DFT results

| formula | case | functional | remark | in-plane optical dielectric constant (perpendicular to c) | out-of-plane optical dielectric constant (parallel to c) |
|---|---|---|---|---|---|
| wz-ZnO with Al and compensating vacancies on 4.17% and 2.08% of the cation lattice sites, respectively | fully relaxed, single Zn₄₅Al₂O₄₈ SQS | HSE06 | the same calculation in r2SCAN+rVV10 missed its lab check | 3.63 | 3.69 |
| wz-GaN:Be,Ge with 16.7% Be and 16.7% Ge as percentages of all cation sites | fully relaxed, single Ga₃₂Be₈Ge₈N₄₈ SQS | r2SCAN+rVV10 | this method missed its lab check | 5.31 | 5.50 |